Simulation summary

r2SCAN predicts that hexagonal scandium aluminum oxide (Sc$_{2}$AlO) (space group No. 194) has a first-step mass gain due to Mg uptake of 228.6 %.
r2SCAN gives YNi2Si2 (space group Pbcm) a first-step mass gain due to Mg uptake of 32.4 %.
r2SCAN gives cubic hafnium indium oxide (Hf$_{3}$InO) (space group No. 221) a first-step mass gain due to Mg uptake of 3.6 %.
r2SCAN gives MgZr3O (space group Pm-3m) a first-step mass gain due to Mg uptake of 23.2 %.
r2SCAN predicts that cubic zirconium niobium oxide (Zr$_{3}$NbO) (space group No. 221) has a first-step mass gain due to Mg uptake of 25.4 %.
r²SCAN+rVV10 gives Ba4As2Br (space group I-42d) a first-step mass gain due to Mg uptake of 3.1 %.
r²SCAN+rVV10 predicts that trigonal Ba$_{2}$LaN$_{2}$Br (space group No. 164) has a first-step mass gain due to Mg uptake of 7.0 %.
r2SCAN gives rhombohedral Ti$_{2}$SiC (space group No. 166) a first-step mass gain due to Mg uptake of 5.1 %.